* monoclinic HfO2 [P21/c], C on O's site next to Mg on Hf's site, charge -1, spin 1/2, on the O site with 3 Hf at a mean 2.08 Å, about C1 symmetry, nucleus: O with 4 Hf at 2.11 to 2.28 Å, 2.54 Å from the atom with the most spin: HSE06 (remark: this charge is never the stable one) ¹⁷O isotropic hyperfine coupling constant -16.1 MHz, anisotropic part b of the ¹⁷O hyperfine interaction (A∥ = a_iso + 2b) -4.52 MHz, ∫(ρ↑ − ρ↓) dV over the atom's Voronoi cell 0.034 electrons, Ns↑ − Ns↓ in the atom's PAW sphere 0.002 electrons, atomic p spin population ρp (PAW sphere) 0.019 electrons
* alpha-Al2O3, interstitial O paired with Cl substituting for O (O_i–Cl_O), charge 0, spin 1/2, about C1 symmetry, nucleus: O with 3 Al at 1.81 to 1.98 Å and 1 O at 1.86 Å, part of the defect, 1.86 Å from the atom with the most spin: HSE06 (remark: this charge is never the stable one) ¹⁷O isotropic hyperfine coupling constant -69.5 MHz, anisotropic part b of the ¹⁷O hyperfine interaction (A∥ = a_iso + 2b) -81.6 MHz, ¹⁷O quadrupolar coupling constant CQ -5.48 MHz, asymmetry parameter η 0.65, ∫(ρ↑ − ρ↓) dV over the atom's Voronoi cell 0.458 electrons, Ns↑ − Ns↓ in the atom's PAW sphere 0.011 electrons
* monoclinic ZrO2 [P21/c], Ga on Zr's site next to N on O's site, charge +1, spin 1/2, on the O site with 3 Zr at a mean 2.09 Å, about C1 symmetry, nucleus: O with 3 Zr at 2.03 to 2.19 Å, 2.84 Å from the atom with the most spin: PBEsol on HSE06 geometries (remark: this charge is never the stable one) ¹⁷O isotropic hyperfine coupling constant -5.93 MHz, anisotropic part b of the ¹⁷O hyperfine interaction (A∥ = a_iso + 2b) -4.13 MHz, ¹⁷O quadrupolar coupling constant CQ 0.59 MHz, ∫(ρ↑ − ρ↓) dV over the atom's Voronoi cell 0.026 electrons